Computed values

Q: What does rev-vdW-DF2 give for CH3C(O)CC(CH3)O adsorbed on Mo(110)?
A: The shortest C–Mo bond length between adsorbate and surface is 2.18 angstrom, the shortest O–Mo bond length between adsorbate and surface is 2.15 angstrom, the r_max(C–C), adsorbate-internal bonds is 1.50 angstrom and the intramolecular C–O bond length of the adsorbed species is 1.40 angstrom.

Task: estimate the rev-vdW-DF2 result for CH3N(CH2)NH2 adsorbed on Mo/N-terminated β-Mo2N(001).
Answer: shortest C–Mo bond length between adsorbate and surface 2.24 angstrom, shortest N–Mo bond length between adsorbate and surface 2.27 angstrom, longest C-N bond length in the adsorbate 1.51 angstrom and d_N–N of the adsorbed species 1.48 angstrom